Computed values

Ru/o-Hf₀.₅Zr₀.₅O₂/Ru stack in short circuit ((111)-oriented Pca2_1 film, (0001)-oriented metal), 6 cation planes thick, ordered alloy, hcp Ru strained to fit the film, abrupt single-domain model, polarization counted from cubic fluorite, with Mo in place of all the outermost cations and 1 O added for each outermost cation at its top interface, polarized toward the top interface by r2SCAN+rVV10 (remark: not checked against measurements; rough, as the potential in the film isn't linear; the film became distorted at an interface) → electric field across the film thickness (negative when opposing the polarisation) 2.3 MV/cm
shorted capacitor of polar (Pca21) Hf0.5Zr0.5O2 (001) on Ti-ended TiN(111) and under Pd(111), 8 cation planes thick, ordered alloy, rock-salt TiN and fcc Pd strained to fit the film, abrupt single-domain model, polarization counted from cubic fluorite, polarized toward the top interface by RPBE on r2SCAN+rVV10 geometries (remark: not checked against measurements; the top electrode is strained by up to 5.4%) → electric field across the film thickness (negative when opposing the polarisation) 11.8 MV/cm
wurtzite Al₀.₆₇Sc₀.₃₃N(0001) film sandwiched between Ti-terminated TiN(111) electrodes under short-circuit conditions, 8 cation planes thick, ordered alloy with zigzag chains of the rarer cation, rock-salt TiN strained to fit the film, single domain, with Y in place of all the outermost cations at its top interface, polarized away from the top interface by PBEsol on r2SCAN+rVV10 geometries (remark: not checked against measurements; the electrode is strained by up to 5.6%; carriers spilled into the film in r2SCAN+rVV10, so barriers and fields reflect a pinned band edge, not the interface) → electric field across the film thickness (negative when opposing the polarisation) 13.4 MV/cm
a shorted capacitor of wurtzite Al0.67Sc0.33N (0001) between Mo(110) electrodes, 8 cation planes thick, ordered alloy with zigzag chains of the rarer cation, bcc Mo strained to fit the film, abrupt single-domain model, with 1 N removed and 1 O added for each outermost cation at its top interface, polarized toward the top interface by LDA on r2SCAN+rVV10 geometries (remark: not checked against measurements) → electric field across the film thickness (negative when opposing the polarisation) 0.0 MV/cm
MFM capacitor at V = 0 (film: Pca21 ZrO₂ (001), both electrodes: MoN (0001) with N termination), 8 cation planes thick, NiAs-type MoN strained to fit the film, abrupt single-domain model, polarization counted from cubic fluorite by PBEsol on r2SCAN+rVV10 geometries (remark: not checked against measurements; the electrode is strained by up to 7.6%; an electrode reconstructed) → electric field across the film thickness (negative when opposing the polarisation) 9.4 MV/cm
W/o-Hf₀.₅Zr₀.₅O₂/W stack in short circuit ((001)-oriented Pca2_1 film, (110)-oriented metal), 8 cation planes thick, ordered alloy, bcc W strained to fit the film, abrupt single-domain model, polarization counted from cubic fluorite, with Pt in place of the metal of the electrode's first plane at its top interface, polarized toward the top interface by RPBE on r2SCAN+rVV10 geometries (remark: not checked against measurements; an electrode reconstructed) → electric field across the film thickness (negative when opposing the polarisation) 7.6 MV/cm
FE Hf₀.₅Zr₀.₅O₂(001) (Pca2_1) between Si-terminated CoSi₂(001) plates with no voltage across them, 8 cation planes thick, ordered alloy, fluorite-type CoSi2 strained to fit the film, abrupt single-domain model, polarization counted from cubic fluorite, with 1/2 O removed for each outermost cation at its top interface, polarized toward the top interface by TASK on r2SCAN+rVV10 geometries (remark: not checked against measurements; the electrode is strained by up to 5.1%) → electric field across the film thickness (negative when opposing the polarisation) -1.4 MV/cm
Mo/o-Hf₀.₅Zr₀.₅O₂/Mo stack in short circuit ((001)-oriented Pca2_1 film, (110)-oriented metal), 8 cation planes thick, ordered alloy, bcc Mo strained to fit the film, abrupt single-domain model, polarization counted from cubic fluorite, with 1/6 O added for each outermost cation at its top interface, polarized toward the top interface by TASK on r2SCAN+rVV10 geometries (remark: not checked against measurements) → electric field across the film thickness (negative when opposing the polarisation) 0.2 MV/cm